Calculated properties

Crystal & Symmetry & Method & Magnetic moment [μB/atom] \\
\hline
Lu$_{2}$Th$_{3}$Sn$_{3}$B & #193 & r²SCAN & 0.00 \\
Sr2AgCuO4 & C2/m & r2SCAN+U & 0.00 \\